DFT results

Task: estimate the r2SCAN on HSE06 geometries result for a fluorine–fluorine defect pair (F(O)–F(O)) in rutile titanium dioxide (charge 0, spin 1, about C2 symmetry, nucleus: Ti with 6 O at 1.87 to 2.03 Å, 2.87 Å from the atom with the most spin, mean of 2 alike) (remark: not checked against measurements).
Answer: CQ(⁴⁷Ti) 22.7 MHz

Q: What does PBEsol on HSE06 geometries give for Ag on Ti's site in tetragonal SrTiO3 (space group I4/mcm) (charge -1, spin 1, about C1 symmetry, nucleus: Ti with 6 O at 1.84 to 2.06 Å, 3.9 Å from the atom with the most spin, mean of 3 alike) (remark: not checked against measurements; some of the distortion may be the host's own)?
A: The CQ(⁴⁷Ti) is -14.2 MHz.